First-principles data

LuHfSbO6 in P312 / AM05 (remark: doubtful) / directional harmonic mean hole mass ⟨1/mh*⟩⁻¹: 2.205 m₀
BSe in R-3m, (0001) biaxial strain, ε = +0.8% / r²SCAN+D4 / calculated minimum direct band gap: 3.169 eV
Co3Si in Pm-3m, +1.5% (111) biaxial strain, out-of-plane dimension fixed / r²SCAN (remark: doubtful: the run may have ended in a false, metastable or unconverged electronic or spin state) / net magnetization: 1.02 Bohr magnetons per atom
ScHfMo4 in F-43m, pressurized to 5 GPa / optB88-vdW / atomic volume: 17.7 Å³ per atom
Th3S3H3IBr2 in Cm / r²SCAN+D3(BJ) / density: 6.245 g/cm³ / average nearest-neighbor distance: 2.616 Å / a-axis lattice constant: 6.962 Å / unit-cell edge length b: 12.06 Å / c: 7.231 Å / angle between the a and c axes of the conventional cell: 108.6 degrees
Hf2InC in R-3m / TM / density of states within about 0.2 eV of the Fermi energy: 0.226 states/eV per atom / average vF: 6.446 10⁵ m/s
MgTe2 in Pnnm / GGA-PBEsol (remark: without LO-TO splitting) / highest phonon wavenumber at q = 0 (without LO–TO splitting): 232 cm⁻¹
Pt3S in Cmcm / HSE / calculated band gap Eg: 0.00 eV
GaAl3N2P2 in P3m1 / PET-OMat-S (machine-learned potential) (remark: without LO-TO splitting) / highest phonon wavenumber at q = 0 (without LO–TO splitting): 675 cm⁻¹
PtPd2NiGe2 in P-4m2 / GAM / atomic volume: 15.0 Å³ per atom
MgPbP2O8 in C2/m / r²SCAN+rVV10 / calculated band gap Eg: 1.68 eV
V2Al in Fmmm / PET-MAD-S 1.6 (machine-learned potential) / formation enthalpy: -0.17 eV/atom
La4CuIn3 in Pmm2, uniaxially strained by -1% along [010] / r²SCAN (remark: without LO-TO splitting) / highest phonon wavenumber at q = 0 (without LO–TO splitting): 159 cm⁻¹
CsVBr6 in C2/m / N12 / formation enthalpy: -0.88 eV/atom
LiAgGa2Se4 in I-4 / HISS / atomic volume: 23.9 Å³ per atom
Zr2NiAl8 in P4/mmm / r²SCAN / atomic volume: 16.4 Å³ per atom
PtSeBr2 in P21/m, lattice fixed to that of PtTeBr2 / rVV10 (remark: without LO-TO splitting) / highest phonon wavenumber at q = 0 (without LO–TO splitting): 227 cm⁻¹
AlAsO4 in Cmmm / r²SCAN / minimum optical phonon frequency ω_min at the Γ point (imaginary modes negative): 182.7 cm⁻¹ / average κL at 300 K: 52.35 W m-1 K-1 / mean κ_lat of the monoisotopic crystal at T = 300 K: 52.45 W m-1 K-1
Mo2S2SeTe in Cm, +2% (100) biaxial strain, out-of-plane dimension fixed / rVV10 (remark: without LO-TO splitting) / highest phonon wavenumber at q = 0 (without LO–TO splitting): 392 cm⁻¹
BeZn2CdSeTe3 in Pm / GGA-PBEsol / directional harmonic mean hole mass ⟨1/mh*⟩⁻¹: 0.225 m₀ / Voigt–Reuss–Hill shear modulus: 23.87 GPa / Hill Young's modulus EH: 62.20 GPa / frequency of the highest optical mode at Γ in the computed cell: 466.8 cm⁻¹ / energy of mixing ΔE_mix (reference states: BeZn3SeTe3 and BeCd3SeTe3, both in space group Amm2): 13.16 meV/atom / ν_VRH: 0.303
InAlPSb in R3m / rev-vdW-DF2 / calculated band gap Eg: 0.00 eV
Ta3Ga2B2 in Immm / GGA-PBEsol / atomic volume: 13.0 Å³ per atom
NiGe in P213 / HSE12s / density of states within about 0.2 eV of the Fermi energy: 0.203 states/eV per atom
ScRhZnCd3 in R3m / mBEEF / atomic volume: 18.1 Å³ per atom